First-principles data

r2SCAN meta-GGA gives Se4O7 (P21) a calculated electronic band gap of 2.16 eV.
r2SCAN meta-GGA gives Nb2Al2GeSi (Pmma) a calculated electronic band gap of 0.00 eV.
DFT (PBEsol) gives Be2Al3As3Te2 (Imm2) a calculated electronic band gap of 1.35 eV.
HSE06 hybrid DFT predicts that KSnSiP2 (C2/m) has a calculated electronic band gap of 1.69 eV.
HSE06 hybrid DFT gives Na7Bi2Nb5O21 (R-3) a calculated electronic band gap of 3.23 eV.
G0W0 with spin-orbit coupling gives lead aluminate (PbAl2O4) (Ama2) a calculated electronic band gap of 5.59 eV.
HSE06 hybrid DFT gives lithium orthoniobate (Li3NbO4) (Pmn21) a calculated electronic band gap of 6.94 eV.
r2SCAN meta-GGA predicts that Y4AlO6(AsO4) (Cc) has a calculated electronic band gap of 4.36 eV.
HSE06 hybrid DFT gives Tm2YSiO5N (Cc) (remark: 4f levels left out) a calculated electronic band gap of 5.59 eV.
r2SCAN+rVV10 predicts that Mg2Al2Te2Se3 (P-3m1) has a calculated electronic band gap of 2.20 eV.
DFT-LDA gives Sc4Zr2Cu8Be12Zn3 (I4/mmm) a calculated electronic band gap of 0.00 eV.
DD-RSH-CAM with spin-orbit coupling gives Ba2LuHfHO5 (Cmcm) a calculated electronic band gap of 6.10 eV.
HSE06 hybrid DFT predicts that La7ScTi8Sb8O48 (P312) has a calculated electronic band gap of 4.68 eV.
HSE06 hybrid DFT predicts that SrMgBeN2 (P-1) has a calculated electronic band gap of 2.78 eV.
HSE06 hybrid DFT gives MoB2S4 (P3m1) a calculated electronic band gap of 1.90 eV.
HSE06 hybrid DFT gives AlBO3 (C2/c) a calculated electronic band gap of 8.65 eV.
r2SCAN+U gives V7SiO20 (P-1) a calculated electronic band gap of 0.67 eV.
HSE06 hybrid DFT gives Cs3AsS4 (Pnma) a calculated electronic band gap of 3.47 eV.
r2SCANh gives TlLa7GaAl7O24 (R3) a calculated electronic band gap of 2.80 eV.
HSE06 hybrid DFT gives SrCa2F6 (I4/mmm) a calculated electronic band gap of 9.16 eV.
DD-RSH-CAM with spin-orbit coupling predicts that Rb3Sr2TaO6 (C2/m) has a calculated electronic band gap of 6.62 eV.
GW (G₀W₀@r2SCAN) gives K2LiVO4 (C2/m) a calculated electronic band gap of 7.00 eV.
HSE06 hybrid DFT predicts that KSc21Te32 (P2/m) has a calculated electronic band gap of 0.93 eV.
r2SCAN+rVV10 predicts that lithium gallium oxide (LiGaO2) (Pbam) has a calculated electronic band gap of 3.80 eV. In the lab, LiGaO2 (orthorhombic, Pna21) shows a band gap of 5.6 eV.
G0W0 with spin-orbit coupling gives MgBeTe2 (I-42d) a calculated electronic band gap of 3.31 eV.
HSE06 hybrid DFT predicts that MgScAlSe4 (Imma) has a calculated electronic band gap of 1.41 eV.
HSE06 hybrid DFT gives Li2Cu2Mg2PH4Cl9 (P1) a calculated electronic band gap of 4.29 eV.
HSE06 hybrid DFT gives TiAs2O5 (P-421m) a calculated electronic band gap of 4.50 eV.
HSE06 hybrid DFT predicts that Sm2Th2UO10 (R-3m) (remark: 4f levels left out) has a calculated electronic band gap of 2.94 eV.
HSE06 hybrid DFT predicts that Sc2Al2Si2C5 (R-3m) has a calculated electronic band gap of 0.76 eV.
HSE06 hybrid DFT gives trisodium vanadate (Na3VO4) (Pmn21) a calculated electronic band gap of 5.75 eV.
DFT (PBEsol) gives B5CN4 (Pmma) a calculated electronic band gap of 0.00 eV.